Computed values

* trigonal NiCo$_2$Fe$_3$ [P3m1]: PBEsol (remark: not the ground state; without LO-TO splitting) top zone-centre optical mode 287 cm^-1
* Sc2Ag2Al [Cmmm]: PET-OMat-S (machine-learned potential) (remark: without LO-TO splitting) top zone-centre optical mode 275 cm^-1
* monoclinic Bi$_3$PS$_3$ [P2$_1$/m]: PET-OMat-S (machine-learned potential) (remark: without LO-TO splitting) top zone-centre optical mode 303 cm^-1
* cubic PdRhScMg [F$\bar{4}$3m]: PET-MAD-S 1.6 (machine-learned potential) (remark: without LO-TO splitting) top zone-centre optical mode 288 cm^-1
* rhombohedral Co$_6$Nb$_5$Ta$_2$ [R$\bar{3}$m]: MACE-MPA-0 (machine-learned potential) (remark: without LO-TO splitting) top zone-centre optical mode 267 cm^-1
* orthorhombic TlLu$_2$F$_7$ [Cmmm]: PBEsol (remark: without LO-TO splitting) top zone-centre optical mode 514 cm^-1
* orthorhombic Al$_2$Mo [Cmcm]: PET-MAD-S 1.6 (machine-learned potential) (remark: without LO-TO splitting) top zone-centre optical mode 428 cm^-1
* tetragonal RuK$_2$Cl$_4$Br$_2$ [I4/mmm]: PET-OMat-S (machine-learned potential) (remark: without LO-TO splitting) top zone-centre optical mode 309 cm^-1